Relaxed structures from a DFT study of interstitial Au in Al7BN8 (Cm)

They can include metastable forms and reference structures, such as a clean host or a free molecule. Learned potentials proposed many of the starting structures, and made any amorphous part.

A periodic cell (Al105AuB15N120, charge +2, atomic moments summing to 0.8 μB), relaxed in r2SCAN with forces of up to 0.12 eV/Å left:
241
Lattice="9.7746 -9.1373 5.2844 -9.7746 -9.1373 -5.2844 4.8652 -9.1373 -10.5552" pbc="T T T"
Al 0.033 -22.858 -13.118
Al 0.033 -19.784 -13.118
N -1.899 -19.677 -13.083
N -1.848 -16.862 -13.059
Al 0.061 -16.759 -13.133
Al -4.83 -16.688 -13.123
Al 0.072 -13.694 -13.128
N 0.777 -21.321 -12.283
N 0.63 -18.273 -12.262
N -4.226 -15.199 -12.255
N 0.808 -15.234 -12.288
B -2.427 -18.192 -12.233
Al -2.389 -15.208 -12.247
N 2.991 -15.318 -10.801
N 2.956 -21.321 -10.673
N -1.907 -18.258 -10.657
N -1.892 -12.183 -10.66
N 3.119 -24.343 -10.532
Al 0.091 -21.321 -10.528
Al 4.858 -21.321 -10.524
Al -0.011 -18.269 -10.539
N 3.12 -18.298 -10.532
Al -4.894 -15.213 -10.542
N -1.758 -15.221 -10.517
Al 0.104 -15.243 -10.533
Al -0.001 -12.183 -10.541
N 3.166 -12.183 -10.509
Al 2.488 -13.841 -9.823
Al 2.488 -10.525 -9.823
N 5.587 -13.741 -9.712
N 5.587 -10.625 -9.713
N 5.479 -25.919 -9.613
Al 2.47 -22.862 -9.633
N 5.486 -22.818 -9.615
N 0.585 -19.777 -9.631
Al 2.47 -19.78 -9.634
N 5.486 -19.824 -9.615
N 0.618 -16.77 -9.621
Al 2.498 -16.814 -9.642
N -4.284 -16.718 -9.622
Al -2.404 -16.706 -9.626
N 5.479 -16.723 -9.613
N -4.268 -13.724 -9.624
Al -2.398 -13.727 -9.636
N 0.633 -13.687 -9.609
N 0.633 -10.679 -9.61
N 3.284 -14.212 -8.141
N 3.284 -10.153 -8.141
Au 3.127 -12.182 -7.961
Al 0.049 -19.816 -7.851
Al 5.157 -13.888 -7.942
Al -4.814 -13.693 -7.855
Al -4.814 -10.673 -7.855
Al 5.158 -10.477 -7.942
N 3.027 -22.94 -7.792
Al 4.947 -22.838 -7.837
N 7.931 -22.71 -7.78
N 7.931 -19.932 -7.78
Al 4.947 -19.804 -7.838
Al 9.846 -19.81 -7.844
N 3.028 -19.701 -7.792
N 3.031 -17.009 -7.78
Al 0.064 -16.758 -7.846
Al 4.946 -16.816 -7.839
Al 9.836 -16.746 -7.848
N -1.849 -16.621 -7.787
N 7.927 -16.642 -7.775
N -1.839 -13.819 -7.787
Al 0.042 -13.777 -7.848
N 7.876 -13.827 -7.798
N -6.724 -10.786 -7.803
Al 0.042 -10.589 -7.849
N -1.839 -10.547 -7.788
N 3.03 -7.358 -7.78
N 0.642 -21.321 -6.991
Al 2.481 -21.321 -6.967
N 5.716 -21.321 -6.994
B 7.345 -21.321 -6.99
N 10.444 -21.321 -6.965
N 0.807 -18.291 -7.013
B 2.46 -18.321 -7.016
N 5.548 -18.305 -6.97
Al 7.385 -18.296 -6.962
N 10.583 -18.27 -7.004
Al 2.503 -15.403 -6.976
N 5.76 -15.319 -6.963
N -4.057 -15.225 -7.011
B -2.441 -15.24 -6.981
N 0.67 -15.238 -6.969
N 10.404 -15.231 -6.977
B -7.291 -12.183 -7.026
N -4.22 -12.183 -6.996
Al -2.395 -12.183 -6.973
N 5.419 -12.182 -7.034
Al 7.368 -12.183 -6.999
N -4.058 -9.14 -7.011
B -2.442 -9.126 -6.981
N 0.67 -9.128 -6.969
Al 2.503 -8.964 -6.975
N 5.76 -9.047 -6.963
B 7.348 -15.312 -6.948
N 0.714 -12.183 -6.797
B 2.027 -12.182 -6.263
N 12.765 -18.186 -5.517
N 2.985 -18.29 -5.382
N -1.919 -15.225 -5.395
N 7.868 -15.246 -5.372
N -6.748 -12.183 -5.432
N -1.919 -9.141 -5.395
N 2.985 -6.076 -5.382
Al 0.131 -18.283 -5.256
Al 4.88 -18.29 -5.258
Al -0.027 -15.245 -5.258
Al 9.763 -15.235 -5.255
Al -4.868 -12.183 -5.282
N 7.963 -12.183 -5.267
N -6.618 -9.111 -5.27
Al -4.754 -9.121 -5.259
Al -0.027 -9.121 -5.258
Al 0.131 -6.084 -5.256
N 3.139 -21.32 -5.249
Al 5.012 -21.32 -5.243
N 8.016 -18.283 -5.233
Al 9.878 -18.261 -5.249
N 3.116 -15.225 -5.244
Al 5.002 -15.248 -5.236
N -1.854 -12.183 -5.208
Al 4.866 -12.182 -5.238
N 3.116 -9.14 -5.244
Al 5.002 -9.117 -5.236
N 2.872 -12.182 -5.136
Al -0.055 -12.183 -5.029
N 0.617 -19.827 -4.363
Al 2.496 -19.836 -4.36
Al 7.376 -19.777 -4.353
Al -2.397 -16.79 -4.376
N 0.618 -16.728 -4.356
Al 12.273 -16.69 -4.357
N 5.464 -13.682 -4.356
Al 7.363 -13.684 -4.359
N 5.464 -10.683 -4.355
Al 7.363 -10.682 -4.359
Al -7.194 -10.63 -4.417
Al -7.272 -7.647 -4.351
N -4.271 -7.583 -4.354
Al -2.397 -7.576 -4.376
N 0.618 -7.638 -4.356
N 0.617 -4.54 -4.363
Al 2.496 -4.529 -4.36
N 5.506 -19.779 -4.34
Al 2.498 -16.752 -4.35
N 5.49 -16.785 -4.338
Al 7.371 -16.797 -4.341
N 10.393 -16.734 -4.336
N 0.565 -13.752 -4.296
N -4.309 -13.693 -4.345
Al -2.443 -13.702 -4.333
N 10.359 -13.727 -4.346
N -4.309 -10.674 -4.345
Al -2.443 -10.665 -4.333
N 0.565 -10.614 -4.295
Al 2.498 -7.613 -4.349
Al 2.434 -13.851 -4.216
Al 2.434 -10.514 -4.215
N -1.847 -16.851 -2.552
Al 0.073 -16.759 -2.582
Al 4.957 -16.743 -2.561
Al 9.838 -16.746 -2.562
Al 4.957 -13.719 -2.553
Al 9.823 -13.688 -2.567
Al 4.957 -10.645 -2.553
Al 0.072 -7.608 -2.582
Al 4.957 -7.622 -2.561
N -1.848 -7.515 -2.552
Al 0.088 -4.582 -2.591
N 7.925 -16.883 -2.502
N 3.043 -16.622 -2.509
N 3.037 -13.847 -2.451
Al 0.037 -13.712 -2.508
N -1.869 -13.576 -2.504
N 7.903 -13.579 -2.522
N -1.869 -10.791 -2.504
N 7.903 -10.787 -2.522
Al 0.037 -10.654 -2.507
N 3.037 -10.518 -2.451
N 3.044 -7.744 -2.509
N -1.828 -4.69 -2.533
N 3.05 -4.442 -2.519
N 0.845 -3.046 -1.765
N 0.674 -18.267 -1.737
Al 2.51 -18.273 -1.706
Al -2.396 -15.227 -1.697
N 0.821 -15.239 -1.706
B 2.457 -15.24 -1.666
N 5.544 -15.23 -1.702
Al 7.384 -15.227 -1.692
N 10.581 -15.213 -1.729
B 12.234 -15.182 -1.731
B -2.449 -12.183 -1.699
N 0.647 -12.183 -1.692
Al 2.491 -12.183 -1.66
N 5.695 -12.182 -1.727
B 7.33 -12.183 -1.714
Al -2.396 -9.139 -1.698
N 0.821 -9.127 -1.706
B 2.457 -9.126 -1.666
N 5.545 -9.134 -1.702
Al 7.385 -9.139 -1.692
B -2.41 -6.15 -1.75
N 0.674 -6.099 -1.737
Al 2.51 -6.093 -1.706
Al -2.36 -3.046 -1.734
N 2.98 -15.233 -0.092
N 7.862 -12.183 -0.126
N 2.981 -9.134 -0.092
Al 0.029 -18.259 -0.025
Al 0.13 -15.227 0.047
Al 4.883 -15.225 0.016
N 8.028 -15.228 0.028
N 3.14 -12.183 0.05
Al 5.017 -12.183 0.038
Al 9.764 -12.183 0.008
Al 0.13 -9.139 0.047
Al 4.884 -9.141 0.017
N 8.028 -9.138 0.028
Al 0.029 -6.107 -0.025
N 3.157 -6.118 0.015
Al 5.021 -6.109 0.025
Al 0.225 -3.046 -0.007
Al 2.502 -13.672 0.939
N 5.507 -13.729 0.932
Al 7.388 -13.735 0.911
Al 2.502 -10.695 0.939
N 5.507 -10.637 0.932
Al 7.388 -10.632 0.911
Al 2.503 -7.582 0.934
N 5.504 -7.646 0.931
Al 2.58 -4.599 0.868
Al 9.862 -10.647 2.693
N 7.946 -10.539 2.752
B 7.365 -9.078 3.534

A periodic cell (Al42AuB6N48, charge +1), relaxed in r2SCAN with forces of up to 0.23 eV/Å left:
97
Lattice="9.7657 0 0.0055 4.8829 -9.1373 0.0027 -0.0177 0 -10.5579" pbc="T T T"
Al 9.777 -6.093 -10.548
N 8.038 -3.024 -10.547
Al 9.905 -3.024 -10.538
N 3.155 -0.022 -10.549
Al 5.023 -0.021 -10.541
Al 7.374 -7.649 -9.76
Al 7.375 -4.536 -9.762
N 5.536 -7.645 -9.743
Al 12.27 -7.607 -9.715
Al 2.503 -4.578 -9.72
N 5.537 -4.537 -9.743
N 10.376 -7.599 -9.617
N 10.375 -4.583 -9.618
N 5.493 -1.556 -9.613
Al 7.373 -1.565 -9.633
Al 2.492 -1.482 -9.635
N 10.377 -1.488 -9.61
N 13.097 -7.542 -7.999
N 3.334 -4.642 -8.006
Al 5.308 -7.753 -7.933
N 7.692 -7.8 -7.855
Al 9.635 -7.696 -7.923
Al 9.635 -4.487 -7.924
Al 5.316 -4.428 -7.933
N 7.694 -4.388 -7.858
N 7.918 -1.623 -7.781
Al 9.829 -1.573 -7.845
Al 4.948 -1.472 -7.847
N 3.038 -1.424 -7.783
B 3.749 -6.087 -7.579
N 10.43 -9.066 -7.018
Al 12.301 -9.064 -7.007
N 5.198 -6.09 -7.034
Al 7.71 -6.093 -6.985
N 9.707 -6.091 -7.046
Al 2.535 -3.119 -7.013
N 10.429 -3.116 -7.019
N 5.709 -2.931 -6.954
N 0.826 -0.113 -6.959
B 2.414 -0.115 -6.956
B 7.296 -2.928 -6.95
Au 11.711 -6.096 -6.473
N 7.871 -3.026 -5.417
N 2.989 -0.019 -5.42
Al 9.764 -9.122 -5.277
N 12.859 -9.101 -5.253
N 3.092 -3.083 -5.259
Al 9.765 -3.058 -5.278
N 7.801 -6.091 -5.167
Al 4.965 -3.024 -5.229
Al 0.082 -0.021 -5.233
Al 4.941 -6.092 -5.131
Al 9.664 -6.09 -5.11
N 12.906 -6.092 -4.775
Al 2.482 -1.562 -4.381
N 10.37 -1.566 -4.36
N 5.486 -1.478 -4.362
Al 7.365 -1.484 -4.377
N 5.499 -7.656 -4.329
Al 7.337 -7.643 -4.325
N 10.306 -7.64 -4.303
N 5.498 -4.527 -4.33
Al 7.336 -4.541 -4.324
N 10.304 -4.54 -4.304
Al 12.215 -7.691 -4.215
Al 2.448 -4.492 -4.221
Al 4.94 -7.656 -2.562
Al 4.94 -4.527 -2.563
Al 4.951 -1.517 -2.585
Al 9.835 -1.528 -2.583
Al 9.809 -7.615 -2.524
N 7.906 -7.496 -2.498
N 7.905 -4.689 -2.498
Al 9.807 -4.567 -2.524
N 3.038 -1.641 -2.544
N 7.923 -1.407 -2.541
N 12.79 -7.809 -2.426
N 3.025 -4.377 -2.432
N 5.694 -6.091 -1.771
B 7.331 -6.094 -1.749
N 10.43 -6.09 -1.706
Al 12.268 -6.092 -1.719
B 2.464 -3.038 -1.701
N 5.546 -3.016 -1.716
Al 7.382 -3.024 -1.706
N 10.592 -3.037 -1.721
N 0.664 -0.029 -1.72
Al 2.499 -0.024 -1.708
N 5.709 -0.007 -1.724
B 7.347 -0.01 -1.699
N 7.904 -6.093 -0.149
N 2.982 -3.013 -0.119
N 7.866 -0.035 -0.115
Al 5.014 -6.091 -0.022
N 12.903 -6.092 0.002
Al 4.878 -3.023 -0.016
Al 9.761 -0.022 -0.014

A periodic cell (Al42AuB6N48, charge -1), relaxed in r2SCAN with forces of up to 0.17 eV/Å left:
97
Lattice="9.7657 0 0.0055 4.8829 -9.1373 0.0027 -0.0177 0 -10.5579" pbc="T T T"
Al 14.628 -9.135 -10.548
N 2.841 -3.053 -10.458
N 7.871 -3.055 -10.473
Al 4.966 -0.019 -10.543
Al 9.694 -3.037 -10.341
Al 7.357 -7.621 -9.673
N 10.364 -7.606 -9.658
Al 12.246 -7.624 -9.686
N 5.48 -7.628 -9.645
Al 12.197 -4.68 -9.574
N 5.434 -4.552 -9.63
Al 7.309 -4.563 -9.604
N 10.323 -4.608 -9.589
N 5.421 -1.562 -9.631
Al 7.3 -1.553 -9.591
N 10.319 -1.48 -9.575
Al 2.422 -1.429 -9.568
N 7.903 -7.712 -7.859
Al 4.937 -7.588 -7.864
Al 9.817 -7.627 -7.88
N 12.788 -7.51 -7.879
N 3.026 -4.702 -7.82
Al 4.939 -4.593 -7.838
Al 9.804 -4.572 -7.814
N 7.899 -4.437 -7.781
N 7.9 -1.647 -7.769
Al 4.937 -1.501 -7.842
Al 9.81 -1.511 -7.801
N 3.027 -1.376 -7.789
B 12.217 -6.144 -7.067
N 5.691 -9.112 -7.018
B 7.352 -9.063 -7.037
N 10.425 -9.12 -7.002
Al 12.262 -9.106 -6.961
N 5.529 -6.097 -6.972
Al 7.364 -6.095 -6.964
N 10.555 -6.109 -7.045
Al 2.509 -3.054 -7.002
N 5.71 -3.04 -7.039
B 7.351 -3.039 -6.994
N 10.436 -3.045 -6.984
N 7.889 -9.027 -5.571
N 12.716 -6.158 -5.641
N 7.933 -3.035 -5.416
Al 5.016 -9.099 -5.255
Al 9.796 -9.119 -5.257
N 8.059 -6.091 -5.263
Al 9.921 -6.118 -5.262
N 3.185 -3.038 -5.264
Al 5.093 -3.036 -5.277
Al 9.813 -3.046 -5.256
N 12.93 -9.088 -5.243
Al 4.834 -6.086 -5.208
Al 2.505 -1.351 -4.566
Al 12.291 -4.744 -4.49
N 5.621 -4.565 -4.431
Al 7.456 -4.582 -4.382
N 5.625 -1.495 -4.439
Al 7.464 -1.481 -4.382
N 5.55 -7.6 -4.347
Al 7.42 -7.569 -4.339
N 10.429 -7.627 -4.328
Al 12.355 -7.556 -4.276
N 10.405 -4.562 -4.342
N 10.4 -1.526 -4.34
N 3.515 -5.782 -3.253
N 3.368 -0.783 -3.024
Au 2.987 -3.038 -2.837
Al 4.996 -4.712 -2.695
Al 5.082 -1.417 -2.672
Al 4.883 -7.559 -2.601
Al 9.845 -7.632 -2.567
Al 9.849 -4.59 -2.552
N 7.95 -7.308 -2.474
N 7.947 -4.656 -2.51
N 7.923 -1.499 -2.504
Al 9.822 -1.484 -2.542
N 12.788 -8.029 -2.406
Al 7.393 -8.947 -1.756
Al 12.311 -6.324 -1.778
N 5.466 -3.068 -1.751
N 5.56 -9.114 -1.714
N 5.783 -6.093 -1.702
B 7.376 -6.056 -1.713
N 10.48 -6.089 -1.711
Al 7.339 -3.081 -1.686
B 7.354 -0.085 -1.67
N 5.755 -0.014 -1.679
N 10.386 -3.034 -1.488
B 2.061 -3.162 -1.142
N 7.891 -6.063 -0.088
N 7.875 -0.068 -0.065
Al 5.011 -6.09 0.002
Al 9.774 -6.094 0.004
N 12.891 -6.094 -0.026
Al 4.836 -3.061 -0.008
N 3.104 -0.006 -0.005

A periodic cell (Al42AuB6N48, charge -3), relaxed in r2SCAN with forces of up to 0.15 eV/Å left:
97
Lattice="9.7657 0 0.0055 4.8829 -9.1373 0.0027 -0.0177 0 -10.5579" pbc="T T T"
N 8.002 -9.099 -10.504
Al 14.62 -9.129 -10.534
Al 9.737 -6.115 -10.53
Al 4.884 -3.074 -10.546
N 8.038 -3.123 -10.505
Al 9.897 -3.04 -10.517
Al 4.984 -0.042 -10.524
N 5.643 -4.581 -9.778
Al 12.27 -7.68 -9.724
N 5.555 -7.62 -9.698
Al 7.5 -4.781 -9.701
Al 2.563 -4.562 -9.714
N 10.381 -7.636 -9.643
Al 7.426 -7.486 -9.609
N 10.432 -4.582 -9.619
N 5.485 -1.586 -9.595
Al 7.384 -1.625 -9.594
N 10.359 -1.488 -9.608
Al 2.477 -1.444 -9.61
N 13.025 -8.039 -8.132
N 3.56 -4.232 -8.101
Al 5.592 -4.354 -7.958
Al 5.026 -7.719 -7.924
Al 9.625 -7.713 -7.935
Al 9.597 -4.538 -7.936
Al 4.891 -1.503 -7.83
Al 9.798 -1.549 -7.836
N 2.991 -1.427 -7.758
N 7.734 -7.977 -7.727
N 7.649 -4.244 -7.689
N 7.91 -1.694 -7.733
B 3.774 -5.446 -7.302
Al 7.714 -6.136 -7.164
N 10.382 -9.109 -6.998
N 9.67 -6.132 -7.007
N 5.136 -5.975 -7.018
Al 2.503 -3.087 -7.005
N 10.394 -3.117 -7.023
N 0.796 -0.083 -6.961
B 2.405 -0.102 -6.974
Al 7.359 -0.044 -7.009
N 5.726 -2.87 -6.889
B 7.328 -2.917 -6.899
Au 11.772 -6.096 -6.835
N 2.975 -0.067 -5.369
Al 9.759 -3.07 -5.273
N 7.883 -3.004 -5.344
Al 0.062 -0.043 -5.253
Al 4.855 0 -5.272
N 12.831 -9.133 -5.233
N 7.785 -6.106 -5.241
Al 9.663 -6.102 -5.16
N 3.075 -3.08 -5.235
Al 4.951 -3.013 -5.222
Al 4.851 -6.098 -5.079
N 5.494 -7.687 -4.368
Al 7.324 -7.655 -4.396
Al 7.33 -4.562 -4.384
N 5.499 -4.514 -4.351
N 10.32 -7.637 -4.334
N 10.313 -4.566 -4.327
Al 2.468 -1.564 -4.334
N 10.356 -1.577 -4.338
N 5.468 -1.48 -4.322
Al 7.351 -1.504 -4.322
Al 12.205 -7.714 -4.196
N 13.018 -6.116 -4.194
Al 2.438 -4.519 -4.222
Al 4.866 -7.654 -2.613
N 7.909 -7.527 -2.6
N 7.91 -4.7 -2.585
Al 4.877 -4.557 -2.6
Al 4.92 -1.545 -2.551
Al 9.813 -1.525 -2.554
Al 9.815 -7.628 -2.54
Al 9.817 -4.585 -2.536
N 3.013 -1.607 -2.502
N 7.905 -1.479 -2.506
N 12.741 -7.954 -2.391
N 2.984 -4.269 -2.398
N 5.653 -6.113 -1.83
B 7.356 -6.124 -1.85
Al 12.316 -6.108 -1.826
Al 7.365 -9.101 -1.678
N 10.456 -6.106 -1.719
N 5.533 -3.058 -1.714
Al 7.375 -3.112 -1.676
B 2.464 -3.002 -1.671
N 10.562 -3.029 -1.705
B 7.346 -0.089 -1.666
N 0.642 -0.005 -1.713
N 5.663 -0.047 -1.708
N 7.895 -6.142 -0.428
N 7.851 -0.123 -0.153
N 2.99 -2.973 -0.115
Al 5.052 -6.108 -0.037
N 12.922 -6.111 -0.016

A periodic cell (Al42AuB6N48, charge -3), relaxed in r2SCAN with forces of up to 0.36 eV/Å left:
97
Lattice="9.7657 0 0.0055 4.8829 -9.1373 0.0027 -0.0177 0 -10.5579" pbc="T T T"
Al 9.743 -6.104 -10.508
N 7.815 -5.926 -10.505
Al 9.814 -3.066 -10.49
Al 4.846 -3.033 -10.52
Al 5.03 -0.024 -10.542
Al 9.705 -0.017 -10.504
N 12.815 -6.171 -10.442
Al 4.904 -6.066 -10.442
N 7.947 -2.952 -10.448
N 5.485 -7.624 -9.652
Al 7.351 -7.636 -9.679
Al 2.474 -1.556 -9.653
N 10.355 -7.617 -9.624
Al 12.209 -4.655 -9.564
N 10.332 -4.603 -9.586
N 5.439 -4.522 -9.563
N 5.493 -1.546 -9.608
N 10.373 -1.535 -9.635
Al 12.292 -7.773 -9.516
Al 7.318 -4.418 -9.503
Al 7.419 -1.367 -9.503
Al 4.842 -7.672 -7.878
N 7.912 -7.75 -7.87
N 3.036 -1.451 -7.873
Al 9.712 -1.511 -7.872
Al 9.842 -7.648 -7.837
Al 4.894 -4.604 -7.795
Al 9.797 -4.551 -7.805
Al 4.969 -1.536 -7.832
N 12.734 -7.288 -7.661
N 2.991 -4.646 -7.741
N 7.891 -4.494 -7.708
N 7.843 -1.885 -7.648
Al 7.421 -0.021 -7.159
B 2.447 -0.069 -7.13
N 0.803 -0.028 -7.059
Al 7.358 -6.154 -6.988
N 5.516 -6.145 -6.987
N 10.538 -6.063 -6.981
N 5.655 -3.109 -6.955
N 10.392 -3.021 -6.968
N 5.544 -0.02 -6.975
B 12.212 -6.026 -6.942
B 7.327 -3.137 -6.908
Al 2.468 -3.004 -6.944
N 2.953 -0.095 -5.711
Al 4.886 -6.111 -5.259
N 12.765 -6.03 -5.349
N 7.862 -3.127 -5.312
Al 0.127 -0.059 -5.296
N 8.036 -0.042 -5.336
N 7.993 -6.164 -5.223
Al 9.882 -6.109 -5.241
Al 4.982 -3.084 -5.222
Al 9.758 -3.053 -5.24
N 3.106 -3.036 -5.2
Al 4.827 -0.033 -5.235
Al 7.389 -7.83 -4.596
Al 12.345 -7.653 -4.459
N 5.507 -7.644 -4.37
N 10.5 -7.64 -4.448
N 5.511 -1.553 -4.368
Al 7.37 -1.515 -4.405
N 5.471 -4.629 -4.294
Al 7.35 -4.641 -4.284
N 10.333 -4.568 -4.304
Al 2.46 -4.536 -4.308
N 10.417 -1.556 -4.332
Al 2.57 -1.469 -4.284
N 8.41 -9.037 -3.347
Al 10.098 -7.796 -2.685
N 12.824 -7.734 -2.586
Al 4.994 -7.627 -2.554
Al 9.837 -1.563 -2.569
Al 4.806 -1.466 -2.627
N 7.946 -1.386 -2.578
N 2.966 -4.567 -2.465
Al 9.785 -4.617 -2.52
Al 4.858 -4.49 -2.531
N 7.863 -4.49 -2.414
N 2.935 -2.034 -2.406
Au 7.819 -7.216 -2.333
B 7.395 -0.059 -1.768
N 10.394 -6.18 -1.706
B 2.407 -3.229 -1.66
N 10.517 -3.131 -1.67
N 5.483 -2.977 -1.696
Al 2.499 -0.375 -1.741
N 5.795 -0.085 -1.726
N 0.675 -0.047 -1.699
Al 12.262 -6.19 -1.641
N 5.567 -5.942 -1.615
Al 7.321 -2.876 -1.63
B 7.172 -5.634 -1.433
N 7.882 -0.003 -0.314
N 2.963 -3.147 -0.053
N 3.143 -0.045 -0.021

A periodic cell (Al42AuB6N48, atomic moments summing to 0.7 μB), relaxed in r2SCAN:
97
Lattice="9.7657 0 0.0055 4.8829 -9.1373 0.0027 -0.0177 0 -10.5579" pbc="T T T"
Al 4.875 -9.124 -10.544
Al 9.869 -9.128 -10.541
N 12.748 -6.081 -10.461
Al 4.872 -3.035 -10.543
N 7.985 -3.039 -10.55
Al 9.866 -3.034 -10.541
N 7.71 -6.079 -10.405
Al 4.794 -6.074 -10.301
Al 2.486 -1.507 -9.672
Al 7.368 -1.519 -9.665
N 5.44 -7.646 -9.572
N 10.314 -7.582 -9.634
Al 12.189 -7.595 -9.605
N 10.31 -4.58 -9.635
Al 12.186 -4.568 -9.605
N 5.438 -4.508 -9.566
N 5.49 -1.529 -9.643
N 10.373 -1.493 -9.643
Al 7.313 -7.719 -9.54
Al 7.309 -4.443 -9.537
Al 4.948 -1.498 -7.866
Al 9.83 -1.522 -7.866
N 3.034 -1.412 -7.853
N 7.917 -7.764 -7.776
Al 4.929 -7.613 -7.799
Al 9.828 -7.625 -7.842
N 12.788 -7.475 -7.782
N 3.02 -4.685 -7.788
Al 4.927 -4.544 -7.795
Al 9.828 -4.534 -7.843
N 7.918 -4.394 -7.771
N 7.915 -1.612 -7.845
N 10.429 -9.136 -6.995
Al 12.265 -9.131 -6.974
N 5.558 -6.079 -6.988
Al 7.396 -6.081 -7.018
N 10.597 -6.078 -7.04
B 12.232 -6.08 -7.003
Al 2.5 -3.028 -6.98
N 5.702 -3.01 -7.005
B 7.356 -2.972 -7.016
N 10.43 -3.021 -6.998
B 2.472 -0.054 -7.027
N 0.818 -0.009 -7.014
N 7.88 -2.945 -5.526
N 2.993 -0.08 -5.543
N 12.825 -6.078 -5.424
Al 9.778 -9.123 -5.263
N 12.944 -9.132 -5.264
Al 4.936 -6.079 -5.261
N 8.06 -6.081 -5.297
Al 9.962 -6.078 -5.278
N 3.176 -3.026 -5.268
Al 9.785 -3.032 -5.269
Al 0.151 -0.015 -5.252
Al 5.033 -3.006 -5.246
Al 7.399 -7.717 -4.542
Al 7.399 -4.45 -4.538
N 10.518 -7.617 -4.445
Al 12.354 -7.617 -4.399
Al 2.584 -4.542 -4.404
N 10.511 -4.536 -4.442
N 5.525 -7.589 -4.333
N 5.525 -4.569 -4.33
Al 2.537 -1.554 -4.349
N 5.531 -1.476 -4.335
Al 7.417 -1.462 -4.348
N 10.415 -1.543 -4.333
N 8.278 -8.272 -3.002
N 8.25 -3.95 -2.961
Al 10.027 -7.726 -2.673
Au 7.94 -6.092 -2.687
Al 10.023 -4.444 -2.667
Al 4.966 -1.517 -2.567
Al 9.857 -1.501 -2.564
N 12.816 -7.686 -2.516
Al 4.952 -7.621 -2.545
N 3.046 -4.482 -2.521
Al 4.946 -4.532 -2.543
N 3.07 -1.79 -2.486
N 7.958 -1.247 -2.486
N 5.587 -9.112 -1.702
B 12.265 -9.122 -1.695
N 10.388 -6.085 -1.736
Al 12.257 -6.084 -1.674
B 2.495 -3.044 -1.701
N 5.582 -3.041 -1.7
N 10.665 -3.002 -1.694
Al 7.418 -2.887 -1.739
Al 2.541 -0.136 -1.749
N 5.79 -0.023 -1.695
N 5.463 -6.069 -1.461
B 6.875 -6.124 -1.055
N 12.773 -9.102 -0.095
N 3.004 -3.064 -0.101
N 8.005 -9.122 0.004
Al 9.725 -6.083 0.003

A periodic cell (Al42AuB6N48, charge +2, net moment 1 μB), relaxed in HSE06 with forces of up to 0.16 eV/Å left:
97
Lattice="9.7657 0 0.0055 4.8829 -9.1373 0.0027 -0.0177 0 -10.5579" pbc="T T T"
Al 9.896 -9.117 -10.537
Al 5.013 -6.133 -10.541
Al 4.909 -3.056 -10.544
N 8.039 -3.056 -10.478
Al 7.366 -4.731 -9.824
Al 7.368 -1.381 -9.823
Al 2.558 -4.595 -9.704
N 10.474 -4.613 -9.717
Al 2.56 -1.518 -9.704
N 10.476 -1.499 -9.717
N 5.513 -7.658 -9.616
Al 7.397 -7.695 -9.636
N 10.396 -7.591 -9.613
Al 12.28 -7.554 -9.633
N 5.509 -4.568 -9.614
N 5.51 -1.544 -9.614
N 8.163 -5.072 -8.149
N 8.165 -1.041 -8.147
Al 10.026 -4.757 -7.954
Au 8.01 -3.056 -7.979
Al 10.028 -1.356 -7.954
Al 4.917 -4.636 -7.854
Al 4.917 -1.476 -7.854
N 7.946 -7.871 -7.775
Al 9.847 -7.656 -7.844
Al 4.964 -7.593 -7.847
N 12.828 -7.38 -7.773
N 3.015 -4.669 -7.809
N 3.017 -1.445 -7.809
N 10.288 -3.058 -7.054
N 5.776 -9.087 -6.975
B 7.369 -9.133 -6.971
Al 12.277 -8.992 -6.981
Al 7.394 -6.258 -6.984
N 10.658 -6.161 -6.972
N 5.564 -6.083 -6.974
B 12.251 -6.117 -6.968
Al 2.463 -3.056 -7.003
N 5.564 -0.028 -6.974
N 5.603 -3.054 -6.819
B 6.904 -3.056 -6.268
N 12.758 -6.084 -5.391
N 2.993 -0.029 -5.397
Al 4.999 -9.136 -5.256
Al 4.878 -6.102 -5.261
N 8 -6.098 -5.255
Al 9.882 -6.114 -5.253
Al 9.751 -3.057 -5.255
Al 4.878 -0.01 -5.261
N 8.001 -0.014 -5.254
N 3.004 -3.057 -5.245
N 7.766 -3.056 -5.164
Al 4.818 -3.056 -5.049
N 10.383 -7.652 -4.36
N 5.5 -7.598 -4.363
Al 7.378 -7.619 -4.374
Al 12.26 -7.631 -4.371
N 10.335 -4.557 -4.365
N 10.334 -1.556 -4.366
Al 2.446 -4.571 -4.348
N 5.46 -4.61 -4.307
Al 2.446 -1.542 -4.348
N 5.461 -1.502 -4.306
Al 7.328 -4.717 -4.232
Al 7.329 -1.396 -4.231
N 12.811 -7.74 -2.552
Al 4.963 -7.635 -2.589
Al 9.845 -7.615 -2.586
N 7.928 -7.51 -2.555
Al 9.851 -4.597 -2.567
Al 9.851 -1.515 -2.567
N 7.936 -4.727 -2.466
Al 4.945 -4.583 -2.522
N 3.036 -4.439 -2.524
N 3.035 -1.673 -2.525
Al 4.945 -1.528 -2.522
N 7.937 -1.386 -2.465
N 10.61 -3.056 -1.759
N 10.609 -9.13 -1.727
B 12.248 -9.071 -1.728
B 7.366 -6.179 -1.731
N 5.726 -6.12 -1.731
N 10.45 -6.112 -1.735
Al 12.282 -6.103 -1.71
B 2.478 -3.056 -1.745
N 5.573 -3.055 -1.699
Al 7.404 -3.056 -1.702
N 0.685 0 -1.74
Al 2.517 -0.009 -1.716
N 12.779 -9.044 -0.229
N 7.895 -6.207 -0.232
N 3.046 -3.056 -0.161
Al 4.919 -9.131 -0.025
Al 9.802 -6.119 -0.022
N 12.945 -6.099 0.006
Al 9.983 -3.056 0.003
N 3.179 -0.013 0
